First-principles data

Crystal & Symmetry & Functional & Result & experiment \\
\hline
C5H16ClN2O4PPd & P-1 & r2SCAN+rVV10 shifted to the HSE06 gap & refractive index in the long-wavelength limit 1.65; electronic dielectric constant 2.73; optical constant n at 589 nm 1.67; birefringence in the long-wavelength limit 0.087; birefringence Δn at 589 nm 0.098; Abbe number V$_d$ 44 & - \\
MnPdTe4 & C2/m & r2SCAN+rVV10 & tellurium 5p occupation number per atom 4.3; normalized first moment of the occupied Te 5p projected density of states about E$_F$ -3.20 eV & - \\
ThRb$_2$O$_3$ & C2/m, no. 12 & r²SCAN & ΔE$_{hull}$ 0.0 meV atom⁻¹; cohesive energy 5.41 eV per atom; mass per unit volume 6.16 g/cm3; formation energy with SOC -2.748 eV per atom & ThRb2O3 (cubic): density 6.069 g/cm³ (theoretical (X-ray) density) \\
FeGdSb$_3$ & Pbcm, no. 57 & r²SCAN & avg. Bader charge (Gd) 1.54 e; avg. Bader charge (Fe) 0.15 e; avg. Bader charge (Sb) -0.56 e & - \\
NbK$_2$Br$_4$Cl$_2$ & C2/m, no. 12 & r2SCAN+rVV10 shifted to the HSE06 gap & calculated absorption onset relative to the band gap 0.22 eV; direct absorption onset at α = 10 μm⁻¹ 3.02 eV; absorption coefficient at 589 nm from direct transitions 0.10 per μm; ideal solar cell efficiency for a 0.5 μm thick absorber with direct absorption only 7.8 % & - \\
Am2GeMoO8 & I-4 & r²SCAN & ΔE$_{hull}$ 0.0 meV atom⁻¹; cohesive energy 5.69 eV per atom; mass per unit volume 8.49 g/cm3; formation energy with SOC -2.647 eV per atom & - \\
Ni2MnAl & P4/mmm & r²SCAN & interband ε$_2$ at 3 eV 12; interband ε$_2$ at 5 eV 8.4 & - \\
FeCO$_7$S & P-1, no. 2 & r2SCAN+U+rVV10 & elastic stiffness constant C$_{44}$ 8.5 GPa; elastic stiffness constant C$_{55}$ 11.8 GPa; elastic stiffness constant C$_{66}$ 22.0 GPa; elastic stiffness constant C$_{14}$ -1.7 GPa; elastic stiffness constant C$_{15}$ -7.1 GPa; elastic stiffness constant C$_{16}$ -4.8 GPa & - \\